{"formula": "InGa3AsSb3", "sg": "R3m, rhombohedral", "case": "neutral Ga_In, relative to the pure elements, supercell of 32 atoms", "xc": "PET-MAD-S 1.6 (machine-learned potential)", "formation energy [eV]": -0.17}